First-principles data

Crystal & Space group & Method & Mixing energy relative to MgCdGe$_2$As$_4$ and MgCdGe$_2$Bi$_4$ in the I$\bar{4}$ structure [meV atom⁻¹] \\
\hline
MgCdGe2Bi2As2 & C2 & PBEsol & 25.68 \\